Computed values

Compound	Space group	Functional	Result
B12 Fe1 H12	P-1	r2SCAN+rVV10	effective mass of holes in the b direction 4.6 m₀
NaBH4	P42/nmc	r²SCAN	hole effective mass m_h* in the (001) plane 2.0 m₀; effective hole mass along the crystallographic c axis 4.6 m₀
AlSiAs3	Pnma	r²SCAN	hole effective mass along the a axis 0.24 m₀; effective hole mass along the crystallographic c axis 0.27 m₀; effective mass of holes in the b direction 1.4 m₀
C₉H₁₀BF₃N₃P	P2₁	r2SCAN+rVV10	hole effective mass along the a axis 2.5 m₀; effective mass of holes in the b direction 7.6 m₀
Cu3 Ho1 O8 Pb2 Sr2	P4/mmm	r²SCAN	hole effective mass m_h* in the (001) plane 0.39 m₀
Li7O2Cl3	I4/mmm	r²SCAN	hole effective mass m_h* in the (001) plane 2.2 m₀; effective hole mass along the crystallographic c axis 5.2 m₀
cesium copper neptunium selenide CsCuNpSe₃	Cmcm	r2SCAN+rVV10	hole effective mass along the a axis 0.75 m₀; effective hole mass along the crystallographic c axis 1.8 m₀; effective mass of holes in the b direction 36 m₀
sodium cadmium plutonium oxide Na₄Cd₃PuO₈	R-3m	r²SCAN	hole effective mass m_h* in the (001) plane 5.6 m₀
calcium cerium plutonium nitride Ca₂CePuN₄	P2/m	r²SCAN	hole effective mass at 10 degrees from the crystallographic c direction 0.63 m₀; effective mass of holes in the b direction 0.95 m₀; m_h* (10° from a*) 3.3 m₀
CdIn2Br2Cl2	C2/m	r2SCAN+rVV10	m_h* (2° from a) 0.78 m₀; effective mass of holes in the b direction 1.4 m₀; hole effective mass m_h* at 2° from the (001) normal 10 m₀
iron gallium chloride FeGaCl₅	C2/c	r2SCAN+U+rVV10	effective mass of holes in the b direction 8.9 m₀; hole effective mass along the a axis 17 m₀
CsAtO3	R3m	r²SCAN	hole effective mass m_h* in the (001) plane 0.95 m₀; effective hole mass along the crystallographic c axis 0.50 m₀
potassium bismuth manganese bromide KBiMnBr₆	P-31c	r2SCAN+U+rVV10	hole effective mass m_h* in the (001) plane 19 m₀; effective hole mass along the crystallographic c axis 29 m₀
C₉H₁₄ClNO₄	P-1	r2SCAN+rVV10	hole effective mass along the a axis 5.4 m₀; hole effective mass perpendicular to the ac plane 8.0 m₀
strontium nickel tantalum oxide Sr₄NiTaO₈	Cmmm	r2SCAN+U	effective hole mass along the crystallographic c axis 0.48 m₀; hole effective mass along the a axis 0.49 m₀
lithium bismuth palladium oxide Li₈Bi₂PdO₁₀	C2/m	r²SCAN	hole effective mass along the a axis 11 m₀; effective mass of holes in the b direction 12 m₀
BaCaGe	P4/nmm	r²SCAN	hole effective mass m_h* in the (001) plane 0.78 m₀; effective hole mass along the crystallographic c axis 2.1 m₀
potassium sodium strontium bromide KNaSrBr₄	Imma	r2SCAN+rVV10	effective mass of holes in the b direction 2.6 m₀; effective hole mass along the crystallographic c axis 4.9 m₀; hole effective mass along the a axis 18 m₀
Be(IO3)2	C2/c	r2SCAN+rVV10	hole mass 21° off [101] 2.1 m₀; hole mass 16° off [10−1] 2.6 m₀; effective mass of holes in the b direction 7.6 m₀
C₅H₉NO₂	P2₁2₁2₁	r2SCAN+rVV10	effective mass of holes in the b direction 5.0 m₀; hole effective mass along the a axis 6.8 m₀; effective hole mass along the crystallographic c axis 7.3 m₀
sodium thallium lead chloride NaTlPb₂Cl₆	R3	r2SCAN+rVV10	hole effective mass m_h* in the (001) plane 0.79 m₀; effective hole mass along the crystallographic c axis 1.1 m₀
LaMoO4Cl	C2/m	r²SCAN	effective hole mass along the crystallographic c axis 0.73 m₀
potassium erbium chloride KErCl₄	C2/c	r2SCAN+rVV10	hole effective mass along the a axis 1.1 m₀
ordered Cs₀.₅Rb₀.₅RuS₂	Cm	r2SCAN+rVV10	hole effective mass at 10 degrees from the crystallographic c direction 3.0 m₀; effective mass of holes in the b direction 3.4 m₀; m_h* (10° from a*) 8.8 m₀
Bi1 Cs1 Ge1 O4	P2₁/m	r²SCAN	effective mass of holes in the b direction 3.6 m₀; hole effective mass along the a axis 4.1 m₀; effective mass of holes along c* 41 m₀
RbK(NO3)2	C2/c	r²SCAN	[101] hole mass 4.8 m₀; effective mass of holes in the b direction 5.3 m₀; hole mass 13° off [10−1] 30 m₀
C₁₅H₁₅N₃OS	P-1	r2SCAN+rVV10	m_h* (19° from a) 9.9 m₀; hole mass 8° off [1−1−1] 24 m₀; hole mass 14° off [1−11] 47 m₀
Ag2 K1 S4 Sb1	I-42m	r2SCAN+rVV10	hole effective mass m_h* in the (001) plane 0.49 m₀; effective hole mass along the crystallographic c axis 0.99 m₀
rubidium thallium selenide Rb₂Tl₂Se₃	C2/m	r2SCAN+rVV10	hole effective mass m_h* at 28° from the (001) normal 0.64 m₀; effective mass of holes in the b direction 1.0 m₀; hole mass 8° off [10−1] 11 m₀
RbLiMoCl6	C2	r2SCAN+U+rVV10	hole mass 20° off [10−1] 4.1 m₀; hole mass 14° off [101] 5.9 m₀; effective mass of holes in the b direction 6.0 m₀
ordered GeSe₀.₅S₀.₅	R3m	r2SCAN+rVV10	hole effective mass m_h* in the (001) plane 1.5 m₀; effective hole mass along the crystallographic c axis 0.20 m₀
rubidium calcium fluoride Rb₃Ca₂F₇	I4/mmm	r²SCAN	hole effective mass m_h* in the (001) plane 12 m₀; effective hole mass along the crystallographic c axis 42 m₀